First-principles data

1. fluorinated m-HfO2(-111) with 18.3 F/nm², etch step *HfF5 + *O + HF(g) + H2O(g) → *HfF5-F + *O-H + H2O(g) (HF splitting its H-F bond over HfF5 and O, with H2O as the proton's relay), periodic surface cell, 1.31 nm² in area: RPBE//r2SCAN+rVV10 (remark: not checked against measurements; other bonds change too; the product isn't quite the equation's; the surface is metastable, as it has a lower form) ΔE_rxn (separated reactants → separated products) 0.87 eV, ΔE_rxn (separated reactants → adsorbed products, before desorption) 0.85 eV, ΔE_des of the gaseous product 0.03 eV
2. a-Al2O3 (7.2 F/nm²), surface F atom (bonded to Al; 0.5 Å below the surface's top heavy atom; one of 2 alike): r2SCAN on r2SCAN+rVV10 geometries (remark: one small patch, and a learned potential made the glass; the surface is metastable, as it has a lower form) Bader atomic charge q(F) in the electronic ground state -0.85 e, final-state Bader charge of F, including the core-hole charge 0.01 e, peak-to-peak variation of the initial-state fluorine 1s shift among like atoms 0.67 eV
3. elementary step Al(C2H5)3I* + TiI3* → Al(C2H5)2I* + Ti(C2H5)I3* on Al-terminated Al3Ti(110): rev-vdW-DF2 (remark: this method puts whole depositions too far uphill) reaction energy for separately adsorbed reactants and products -0.37 eV
4. TiN (space group Fm-3m), unsupported nanowire of diameter 0.63 nm with its axis along [111], made, 24 atoms/cell, cell formula Ti12N12, 300 K, I ∥ wire axis: RPBE on rescaled r2SCAN geometries (remark: not checked against measurements) conductance in the ballistic limit (Fermi energy shifted by -0.2 eV) 2.34 G₀, conductance in the ballistic limit (Fermi energy shifted by -0.1 eV) 3.12 G₀, conductance in the ballistic limit (Fermi energy shifted by +0.1 eV) 2.22 G₀, conductance in the ballistic limit (Fermi energy shifted by +0.2 eV) 1.90 G₀
5. Ru(0001) (clean surface), reaction Ru(cymene)(chd) → C16H21Ru* + H* (by C-H scission; Ru(cymene)(chd) = (1,3-cyclohexadiene)(p-cymene)ruthenium) at a full inhibitor layer of acetylacetone (enol) (bound by Hacac → C5H7O2* + ½ H2; 2.5 per nm²), less one molecule per cell,, 1.57 nm² of surface per supercell: r2SCAN+rVV10 Bader net atomic charge of the reacting Ru at the saddle point 0.08 e, Bader net atomic charge of the reacting C at the saddle point -0.26 e, Bader net atomic charge of the reacting H at the saddle point -0.02 e
6. CH3C(CH2)NCHCNC adsorbate on Ni-terminated δ-Ni2Si(100) (lattice axes b < a < c): RPBE//rev-vdW-DF2 (remark: the same calculation in rev-vdW-DF2 missed its lab check) reaction energy to form it from the gases CH4, NH3 and H2 10.51 eV
7. incorporated water (one molecule, as H2O or two hydroxyls) in amorphous In-Ga-Zn-O with [In]:[Ga]:[Zn] = 4:1:1: HISS (remark: a learned potential made the glass; not checked against measurements, and a related check on crystals missed) standard deviation over sites beside voids of the energy as two hydroxyls less that as the whole molecule 0.49 eV
8. cyclo[C(CHCH3)CHCHCHCH]_ad + O_ad → cyclo[C(CHCH2)CHCHCHCH]_ad + OH_ad on the (211) surface of Rh: rev-vdW-DF2 (remark: this method missed its lab check) activation barrier with respect to the separately adsorbed reactants 1.14 eV
9. one Ta atom on free-standing monolayer InSe with one Se vacancy in the upper face: r2SCAN+rVV10 (remark: not checked against measurements; may not be converged; a lower state that displaces an atom of the sheet isn't counted) barrier to cross the sheet from its most stable binding site 0.94 eV
10. wurtzite ZnO, (0001) film at +1% biaxial strain: r2SCAN+rVV10 (remark: not checked against measurements) open-circuit LA velocity along c, v_L^D 6.30 km s⁻¹
11. CHF3 on a β-Si3N4(0001) substrate with NH2 and NH areal densities of 6.0 and 6.0 nm⁻², respectively, undissociated, 0.67 molecules/nm²: r2SCAN+rVV10 slab deformation energy 0.01 eV, E_def(adsorbate) 0.01 eV, interaction term of the adsorption energy, with adsorbate and surface in their deformed geometries -0.50 eV, non-local van der Waals contribution to the adsorption energy -0.18 eV, zero-point energy change upon adsorption (ΔZPE) 0.02 eV, highest harmonic vibrational frequency of the adsorbate 3163 cm⁻¹
12. IrO2 (space group P42/mnm), migration of the Al interstitial: DFT-r2SCAN (remark: not checked against measurements) diffusion barrier along [001] 0.47 eV, 3D migration barrier 2.04 eV, E_sol of Al at the highest saddle point (μ_Al = E_bulk) -0.91 eV